[TiCl(OH)4]²⁻ anion in water, trigonal bipyramid, multiplicity 2
functional: B3LYP-D4/C-PCM with no outer waters
bond length from Ti to Cl: 2.632 Å
shortest bond length from Ti to hydroxide: 1.954 Å
longest bond length from Ti to hydroxide: 1.996 Å